With rev-vdW-DF2, we obtain for CH2OH adsorbed on F-precovered Ir(111) with 3.9 F atoms per nm² (A = 1.03 nm²) a minimum adsorbate–surface C–Ir distance of 2.11 angstrom, a minimum adsorbate–surface O–Ir distance of 2.17 angstrom, a d_C–H of the adsorbed species of 1.10 angstrom, a d_C–O of the adsorbed species of 1.46 angstrom and a d_O–H of the adsorbed species of 1.01 angstrom.